{"formula": "tetragonal CrNiPPt4", "sg": "P4/mmm", "xc": "GGA-PBEsol", "net magnetic moment [μB/atom]": 0.4}
{"formula": "trigonal Cr4Mo2V3", "sg": "P-3m1", "xc": "PET-OMat-S (machine-learned potential)", "lowest optical phonon at the zone centre (negative if imaginary) [cm⁻¹]": 151.1}
{"formula": "monoclinic C10H10O2S2", "sg": "C2/c", "xc": "OFR2", "computed smallest direct gap [eV]": 3.680}
{"formula": "monoclinic GaLuO3", "sg": "P2/m", "xc": "SCAN0", "computed smallest direct gap [eV]": 4.335}
{"formula": "tetragonal NV2", "sg": "P42/mnm", "xc": "AM05", "volume [Å³/atom]": 10}
{"formula": "trigonal Li2SeTa2Te3", "sg": "P3m1", "case": "at 1 GPa", "xc": "HSE", "computed band gap [eV]": 0.9}
{"formula": "hexagonal Rn", "sg": "P63/mmc", "xc": "SOGGA", "mean electron effective mass [m_e]": 0.37}
{"formula": "monoclinic Te5Tl2", "sg": "C2/m", "xc": "HSE", "density of states within about 0.2 eV of the Fermi level [states/eV per atom]": 0.216}
{"formula": "orthorhombic AlCo4Mn3", "sg": "Cmmm", "case": "Cmmm order with 42% unlike pairs", "xc": "BEEF-vdW", "density of states within about 0.4 eV of the Fermi level [states/eV per atom]": 0.735, "spin polarisation near the Fermi level [%]": 67.16, "largest spin moment on one atom [μB]": 2.779}
{"formula": "SnF4", "sg": "C2/c", "case": "at 2 GPa", "xc": "HISS", "remark": "doubtful", "hole mass (harmonic mean over directions) [m_e]": 2.438}
{"formula": "cubic CuInSn", "sg": "F-43m", "xc": "LDA", "formation energy [eV/atom]": 0.0}
{"formula": "CO2 phase I", "case": "at 4 GPa", "xc": "GGA-PBEsol", "computed smallest direct gap [eV]": 7.077}
{"formula": "Mo2S2SeTe", "case": "nanosheet, +0.8% biaxial strain in its plane", "xc": "LDA", "remark": "doubtful", "ionization energy [eV]": 5.9}
{"formula": "orthorhombic HfNO2Sc", "sg": "I212121", "case": "+2% biaxial strain in the (001) plane", "xc": "mBJ", "hole mass (harmonic mean over directions) [m_e]": 1.121}
{"formula": "orthorhombic N2SnZn", "sg": "Pna21", "xc": "SevenNet-0+D3(BJ) (machine-learned potential)", "volume [Å³/atom]": 14}
{"formula": "orthorhombic Br4Na2Zn", "sg": "Cmmm", "case": "+2% biaxial strain in the (001) plane, other dimensions held", "xc": "GGA-PBEsol", "mean electron effective mass [m_e]": 0.37}